First-principles data

PET-OMAD-S (machine-learned potential) predicts that a neutral sulfur vacancy (next to 2 Fe, 1 Rh and 1 S) in FeRhS$_4$ (space group P2$_1$/c) (pure-element reservoirs, 24-atom supercell) has a defect formation energy of 2.30 eV.

r2SCAN+rVV10 gives a (010) slab of ZnBi$_2$O$_4$ (space group C2/m) (film 5.1 angstroms in thickness) a γ$_{surf}$ of 0.94 J/m².

PBEsol gives a (100) slab of Ta$_5$Pt (space group Cmmm) (film 10.0 angstroms in thickness) a work function Φ of 4.02 eV.

r2SCAN gives a neutral Ru vacancy in RuPt (space group P4/nmm) (36-atom cell) an average outward breathing displacement of the defect's nearest neighbours of -0.027 Å and a maximum atomic displacement in the host lattice of 0.059 Å.

r2SCAN+SOC predicts that a neutral Sn vacancy (site 1 of 2) in GeSi3C3Sn (space group P3m1) (48-atom cell) has a density of electronic states g(E) within roughly 0.4 eV on either side of the Fermi level of 0.138 states/eV per atom.

PBEsol predicts that a (100) slab of Co$_2$Pt (space group C2/m) (film 3.9 angstroms in thickness) has an average nearest-neighbor distance ⟨d$_{NN}$⟩ of 2.442 Å, a film thickness (nucleus to nucleus) of 2.544 Å and a shortest interatomic distance d$_{min}$ of 2.408 Å.

HSE06+D3(BJ) gives a freestanding sheet of beta-technetium trichloride (2L) (remark: doubtful) a calculated smallest valence-to-conduction band gap at the same k-point of 1.087 eV.

MACE-MPA-0 (machine-learned potential) predicts that VFe$_2$Pd$_6$ (space group Fmmm) has an E$_{form}$ of -0.18 eV/atom.

vdW-DF-cx gives substitutional sulfur on the oxygen site (site 4 of 4) in BaPbZr$_2$O$_6$ (space group Cm) (1/18 substitution) (remark: doubtful: it includes the strain energy of another functional's geometry) a substitution energy E$_{sub}$ of 3.73 eV.

HSE06+D3(BJ) predicts that ordered GaSe$_{0.75}$S$_{0.25}$ (space group C2/m) has a calculated largest gap near E$_F$ of 1.836 eV and a calculated gap between the highest occupied and lowest unoccupied levels of 1.836 eV.

r2SCAN gives substitutional tin on the gallium site (next to 1 As and 3 P) in ordered In$_{0.25}$Ga$_{0.75}$P$_{0.75}$As$_{0.25}$ (space group Amm2) (1/12 substitution) a lattice constant a of 3.999 Å, a unit cell dimension b of 8.031 Å, a unit-cell parameter c of 11.32 Å, an average distance from the dopant site to its 4 nearest neighbors of 2.588 Å and a volumetric strain based on volume per atom of 2.374 %.

r2SCAN+D3(BJ)-ATM+SOC gives a neutral Mg-on-Ag antisite (8-fold site) in Mg4Au2Ag3 (space group P-3m1) (36-atom cell) a density of electronic states g(E) within roughly 0.4 eV on either side of the Fermi level of 0.260 states/eV per atom.

HSE06 predicts that Rh2AgSi (space group P4/mmm) has a density of electronic states g(E) within roughly 0.2 eV on either side of the Fermi level of 0.342 states/eV per atom and a mean magnitude of the group velocity on the Fermi surface of 6.476 10⁵ m/s.

r2SCAN+SOC predicts that a (111) slab of Mg$_3$Ga (space group Pm$\bar{3}$m) (film 5.0 angstroms in thickness) has a γ$_{surf}$ of 0.63 J/m².

HSE06 predicts that rock salt titanium nitride has a density of electronic states g(E) within roughly 0.4 eV on either side of the Fermi level of 0.312 states/eV per atom.

r2SCAN predicts that a (11$\bar{2}$0) slab of La$_2$Al$_2$Se (space group R$\bar{3}$m) (film 8.7 angstroms in thickness) has a work function Φ of 3.42 eV.

PBEsol gives SrWO$_4$ (strontium tungstate) (space group P2/c) a V/N of 13.7 Å^3/atom.

LDA predicts that neutral chlorine on the aluminum site in ScAlCl$_6$ (space group R3) (32-site supercell) has a M$_{tot}$ per cell of 2.001 Bohr magnetons and a highest spin magnetic moment among all atomic sites of 0.309 Bohr magnetons.

SevenNet-0 (machine-learned potential) predicts that a (11$\bar{2}$0) slab of ordered Cd$_{0.5}$Zn$_{0.5}$Se$_{0.75}$Te$_{0.25}$ (space group R3m) (film 8.4 angstroms in thickness) has a γ$_{surf}$ of 0.23 J/m².

PBEsol predicts that PbCl$_3$ (space group Fm$\bar{3}$m) has a V/N of 37.6 Å^3/atom.

HSE12 predicts that CoI$_2$O$_6$ (space group P2$_1$) has a highest spin magnetic moment among all atomic sites of 2.733 Bohr magnetons.

r2SCAN+D3(BJ) predicts that a sheet of HfZr3S8 (space group R-3m) (1 layer) has an ionization potential (IP) of 6.76 eV.

LDA predicts that a (100) slab of ordered Ga$_{0.4}$Al$_{0.6}$As$_{0.6}$Sb$_{0.4}$ (space group Imm2) (film 8.3 angstroms in thickness) has an ionization potential (IP) of 4.89 eV.

PBEsol+DMFT predicts that MnPt$_4$Co$_2$Ni$_2$ (space group Immm) has a calculated E$_g$ of 0.00 eV.